{"formula": "the reactant complex of the gas-phase ligand exchange Zr(CH3)3Cl + Al(CH3)3 → Zr(CH3)4 + Al(CH3)2Cl", "case": "singlet", "xc": "r2SCAN-D4//ωB97X-D3(BJ)", "remark": "not checked against measurements", "enthalpy at 298 K relative to the separated reactants [kJ/mol]": -72.9}
{"formula": "amorphous multicomponent oxide with In, Ga and Zn cations in a mole ratio of 1:2:1", "case": "Ga atom (bonded to 4 O; 3.77 Å from the defect) at an O vacancy holding one H (charge -1; as H on metal; the missing O was bonded to 2 In and 1 Ga; nearest metals Zn at 1.6 Å, Ga at 1.7 Å, In at 2.3 Å, In at 2.5 Å and In at 3.7 Å)", "xc": "DFT-r2SCAN", "remark": "such values missed their lab check; a learned potential made the glass; metals trap two of the electrons, and in HSE06 such forms are almost never as stable as charge +1", "quadrupole coupling C_Q of ⁷¹Ga [MHz]": -14.1, "field-gradient asymmetry η": 0.69}